Computed values

We ran RPBE on an ordered alloy formed by replacing 1 out of every 8 N atoms with Te in AlN (aluminum nitride) [P6_3mc, hexagonal] (wurtzite, charge-neutral Al8N7Te supercell, space group P3m1) and found that its average lattice parameter a referred to the host unit cell is 3.296 Å and its mean cell parameter c, normalised to the host cell is 5.337 Å.

When the aqueous cleavage of the Si-H bond of SiH2(OH)-H by F⁻ (3 further explicit waters, etchant at 1 mol/L, associative path) is calculated with r2SCAN-D4/SMD//B3LYP-D4 (remark: this method missed its lab check; no saddle was found, so a constrained structure stands in for it; in ωB97M-V/SMD it lies below a neighboring minimum, so is no barrier from that side), the Gibbs energy at 25 °C of the second transition state, where the silicon–hydrogen bond breaks, referenced to infinitely separated reactants is 65.8 kJ/mol.